- Al4NPSb2 (R3m): PBE D(E) averaged from about 0.2 eV below to about 0.2 eV above EF 0.173 states/eV per atom
- AuYTe2 (P3m1): PBEsol ρ 7.193 g cm⁻³, average nearest-neighbor distance 2.852 Å, lattice constant a 4.648 Å, cell length c 6.676 Å, average nearest-neighbor distance at the 4-coordinate Y site 2.894 Å